Computed values

Ca4MgAl2 in #166 was studied in DFT-r2SCAN, where its states at the Fermi level equals 0.73 per eV per atom. Within DFT-r2SCAN, PdAu6In in #38 is found to have an interband ε2 (3 eV) of 7.8 and an interband ε2 (5 eV) of 5.1.